- MgSn2Cl6 (C2/m): DFT (r2SCAN) hole eff. mass (directional harmonic avg.) 1.960 m_e
- Tl2GeSe3 (P-1), -0.75% biaxial strain in the (001) plane: DFT (r2SCAN) hole eff. mass (directional harmonic avg.) 0.669 m_e, E_strained − E_unstrained 0.421 meV/atom, half-trace of the in-plane stress tensor (compression negative) -0.224 GPa
- SrW2S6 (C2/m): DFT (LDA) (remark: doubtful) hole eff. mass (directional harmonic avg.) 0.568 m_e
- C4H4GaI3N2 (P-1): r2SCAN+rVV10 hole eff. mass (directional harmonic avg.) 1.998 m_e
- GeH3Cl (Cmc2_1), biaxially strained by -1% in the (001) plane: DFT (LDA) (remark: doubtful) hole eff. mass (directional harmonic avg.) 1.533 m_e
- LiAg2TaSe4 (I-4), under uniaxial strain of -1.5% in the [100] direction: SG4 (remark: doubtful) hole eff. mass (directional harmonic avg.) 0.803 m_e
- NaLiZnTe2 (P3m1), biaxially strained by -1.5% in the (0001) plane: DFT (r2SCAN) hole eff. mass (directional harmonic avg.) 0.464 m_e, E_strained − E_unstrained 2.686 meV/atom, half-trace of the in-plane stress tensor (compression negative) -1.143 GPa
- CSe2 (Pa-3), at 2 GPa: rVV10 hole eff. mass (directional harmonic avg.) 0.801 m_e
- CI3F3Si (C2/m), at 3 GPa: DFT (LDA) hole eff. mass (directional harmonic avg.) 1.411 m_e
- ScInO3 (Pmn2_1): DFT-PBEsol (remark: doubtful) hole eff. mass (directional harmonic avg.) 2.575 m_e
- H3CdSBr3 (P1): rev-vdW-DF2 (remark: doubtful) hole eff. mass (directional harmonic avg.) 0.971 m_e
- NaBiSn2O6 (C2/m): DFT (r2SCAN) hole eff. mass (directional harmonic avg.) 2.811 m_e
- Ga2SeS (P2/m), under uniaxial strain of -0.5% in the [010] direction: DFT-PBEsol hole eff. mass (directional harmonic avg.) 0.553 m_e, E_strained − E_unstrained 0.160 meV/atom, uniaxial tensile stress (negative in compression) -0.431 GPa
- Ca2AuO2Cl (R-3m): hybrid DFT (HSE06) (remark: doubtful: the k-points may have missed a band edge, or a crossing of bands) hole eff. mass (directional harmonic avg.) 0.801 m_e
- Cs8AgAuBr6 (Immm): DFT-PBEsol (remark: doubtful) hole eff. mass (directional harmonic avg.) 1.747 m_e
- Ca4Sn2S3O5 (Pm): DFT-PBEsol (remark: doubtful) hole eff. mass (directional harmonic avg.) 0.778 m_e